Computed values

4H-SiC [P63mc], Ga on Si's site next to Ti on Si's site, 4H polytype, charge 0, spin 1/2, on the hexagonal site of Si and the quasi-cubic site of Si, about Cs symmetry, nucleus: Si with 4 C at 1.88 to 1.90 Å, 1.88 Å from the atom with the most spin, mean of 2 alike
functional: PBEsol on HSE06 geometries
remark: probably depends on the cell's size
spin density integrated over the atom's Voronoi cell: 0.009 electrons

zinc blende SiGe, substitutional silver impurity at the silicon site, an ordered alloy, charge +1, spin 1, about Cs symmetry, nucleus: Ge with 4 Si at 2.40 Å, 3.84 Å from the atom with the most spin, mean of 2 alike
functional: DD-PBE0 on HSE06 geometries
spin density integrated over the atom's Voronoi cell: 0.033 electrons

wurtzite AlN [P63mc], Ge on Al's site next to Si on Al's site, charge +1, spin 1/2, about Cs symmetry, nucleus: Si with 4 N at 1.72 to 1.80 Å, part of the defect, 3.22 Å from the atom with the most spin
functional: DD-PBE0 on HSE06 geometries
remark: this charge is never the stable one
spin density integrated over the atom's Voronoi cell: 0.024 electrons

zinc-blende GaP [F-43m], Sn on P's site, charge 0, spin 1/2, about C1 symmetry, nucleus: P with 4 Ga at 2.34 to 2.37 Å, 3.94 Å from the atom with the most spin
functional: PBEsol on HSE06 geometries
spin density integrated over the atom's Voronoi cell: 0.046 electrons